Simulation summary

Task: estimate the rev-vdW-DF2 result for Al(CH3)2 adsorbed on Al-terminated θ-CuAl2(001) precovered with 2.2 acac per nm² (1.83 nm² cell, acac: acetylacetonate) (remark: the surface itself rearranges; the layer has a lower arrangement that the search missed).
Answer: shortest bond from adsorbate Al to surface Al 2.68 Å, longest Al-C bond length within the adsorbate 1.99 Å and C-H bond length within the adsorbate 1.10 Å

Task: estimate the rev-vdW-DF2 result for Al(Me-amd)(C2H5) adsorbed on Al-terminated RuAl(100) (Me-amd: N,N'-dimethylacetamidinate).
Answer: shortest bond from adsorbate Al to surface Al 2.57 Å, shortest bond from adsorbate N to surface Al 2.03 Å, shortest bond from adsorbate C to surface Al 2.04 Å, longest Al-C bond length within the adsorbate 2.49 Å, longest C-C bond length within the adsorbate 1.54 Å and Al-N bond length within the adsorbate 1.95 Å

Q: What does rev-vdW-DF2 give for Al(CH3O) adsorbed on the Al-terminated Al3Ta(110) surface?
A: The shortest bond from adsorbate Al to surface Al is 2.48 Å, the shortest bond from adsorbate Al to surface Ta is 2.63 Å, the shortest bond from adsorbate O to surface Al is 1.97 Å, the C-H bond length within the adsorbate is 1.10 Å, the Al-O bond length within the adsorbate is 1.85 Å and the C-O bond length within the adsorbate is 1.44 Å.

Task: estimate the rev-vdW-DF2 result for AlH2(N(CH3)3) adsorbed on Al-terminated γ-TiAl(110).
Answer: shortest bond from adsorbate Al to surface Al 2.61 Å, shortest bond from adsorbate Al to surface Ti 2.65 Å, shortest bond from adsorbate H to surface Al 1.82 Å, Al-N bond length within the adsorbate 2.10 Å, longest C-N bond length within the adsorbate 1.49 Å and Al-H bond length within the adsorbate 1.77 Å

Task: estimate the rev-vdW-DF2 result for AlH(CH3)I adsorbed on the Al-terminated Al3Ti(110) surface.
Answer: shortest bond from adsorbate Al to surface Al 2.69 Å, shortest bond from adsorbate Al to surface Ti 2.77 Å, shortest bond from adsorbate H to surface Al 1.73 Å, shortest bond from adsorbate I to surface Al 2.77 Å, Al-C bond length within the adsorbate 1.98 Å and C-H bond length within the adsorbate 1.10 Å

Task: estimate the rev-vdW-DF2 result for AlH2(MeCp) adsorbed on Al/Sc-terminated Al3Sc(111) (remark: some starts fell apart, so it may be short-lived).
Answer: shortest bond from adsorbate Al to surface Al 2.76 Å, shortest bond from adsorbate Al to surface Sc 2.86 Å, shortest bond from adsorbate H to surface Al 1.74 Å, shortest bond from adsorbate H to surface Sc 1.99 Å, longest Al-C bond length within the adsorbate 2.33 Å and longest C-C bond length within the adsorbate 1.50 Å